Calculated properties

the isolated neutral Ar–Os diatomic system (lowest electronic state found, spin-unrestricted) was studied in scalar-relativistic LDA (remark: unlike r2SCAN's), where its net number of unpaired electrons at 2 Å equals 2 and its net number of unpaired electrons at 2.2 Å equals 2. an isolated pair of neutral Si and Ag atoms (lowest electronic state found, spin-unrestricted) was studied in scalar-relativistic CCSD(T) (remark: unlike r2SCAN's), where its net number of unpaired electrons at 1.4 Å equals 1 and its net number of unpaired electrons at 1.5 Å equals 1. the isolated neutral Te–Ir diatomic system (lowest electronic state found, spin-unrestricted) was studied in scalar-relativistic PBE0 (remark: unlike r2SCAN's), where its net number of unpaired electrons at 0.6 Å equals 3. Within scalar-relativistic r2SCAN, the isolated neutral As–Rb diatomic system (lowest electronic state found, spin-unrestricted) is found to have a net number of unpaired electrons at 0.3 Å of 2, a net number of unpaired electrons at 0.35 Å of 2, a net number of unpaired electrons at 0.4 Å of 2, a net number of unpaired electrons at 0.45 Å of 2, a net number of unpaired electrons at 0.5 Å of 2 and a net number of unpaired electrons at 0.6 Å of 4. the isolated neutral Ne–Te diatomic system (lowest electronic state found, spin-unrestricted) was studied in scalar-relativistic r2SCAN, where its net number of unpaired electrons at 0.2 Å equals 2, its net number of unpaired electrons at 0.25 Å equals 2, its net number of unpaired electrons at 0.3 Å equals 2, its net number of unpaired electrons at 0.35 Å equals 0.00, its net number of unpaired electrons at 0.4 Å equals 0.00 and its net number of unpaired electrons at 0.45 Å equals 0.00. Within scalar-relativistic PBE0, the isolated neutral B–Nb diatomic system (lowest electronic state found, spin-unrestricted) (remark: unlike r2SCAN's) is found to have a net number of unpaired electrons at 0.7 Å of 2, a net number of unpaired electrons at 0.8 Å of 2, a net number of unpaired electrons at 0.9 Å of 2, a net number of unpaired electrons at 1.3 Å of 0.00, a net number of unpaired electrons at 1.4 Å of 0.00 and a net number of unpaired electrons at 1.5 Å of 0.00. the isolated neutral Cd–Re diatomic system (lowest electronic state found, spin-unrestricted) was studied in scalar-relativistic r2SCAN (remark: spin-contaminated, so the true ground state's may differ), where its net number of unpaired electrons at 0.4 Å equals 3 and its net number of unpaired electrons at 0.6 Å equals 1. Within scalar-relativistic r2SCAN, the isolated neutral Sn–La diatomic system (lowest electronic state found, spin-unrestricted) is found to have a net number of unpaired electrons at 1.6 Å of 1, a net number of unpaired electrons at 1.8 Å of 1, a net number of unpaired electrons at 2 Å of 1, a net number of unpaired electrons at 2.2 Å of 1, a net number of unpaired electrons at 2.4 Å of 1 and a net number of unpaired electrons at 2.6 Å of 1.